First-principles data

With r²SCAN, we obtain for thallium gold copper oxide (Tl₂AuCuO₂) (space group #12) a hole mass (harmonic mean over directions) of 1.060 m_e, a shear modulus (Hill average) of 5.04 GPa, a Young's modulus (Hill average) of 14.03 GPa, a Poisson's ratio (Hill average) of 0.392 and a longitudinal speed of sound in a polycrystal of 1.788 km/s.